DFT results

According to DFT-PBE, a (001) film of IrO2 (about 10 Å thick, with Sn for the outermost Ir) has a DOS near E_F (about ±0.2 eV) of 0.499 states/eV per atom. At the revPBE+D3(BJ) level, Ga6TeS2Se3 (P321) (remark: doubtful: it includes the strain energy of another functional's geometry) shows a heat of formation of -0.6 eV atom⁻¹.